Computed values

We ran r²SCAN on Sc13Zr3 in Amm2 and found that its maximum local spin magnetic moment μ$_{spin}$ within a sphere is 0.56 μ_B.
When Y$_6$Ni$_2$Zn in Immm is calculated with r²SCAN, the enthalpy of formation is -0.26 eV per atom.
When RbNa$_2$Fe$_3$(P$_2$O$_7$)$_2$Cl in C2/c is calculated with r2SCAN+U, the G is 37.0 GPa, the modulus of elasticity is 92.9 GPa, the Poisson's coefficient ν is 0.26, the ρ is 3.49 g/cm^3, the modulus of hydrostatic compression is 61.0 GPa and the universal anisotropy index A^U is 0.50.
When langbeinite-type Ba$_2$Zr$_2$Si$_3$O$_{12}$ is calculated with r²SCAN, the m*$_{DOS}$ (electrons) is 1.4 mₑ, the effective density of states for electrons at room temperature is 4.1e+19 cm⁻³, the E$_{CB2}$ − E$_{CB1}$ is 0.12 eV, the hole mass is 18 mₑ, the valence-band density-of-states effective mass is 17 mₑ and the effective DOS N$_v$ (T = 300 K) is 1.7e+21 cm⁻³.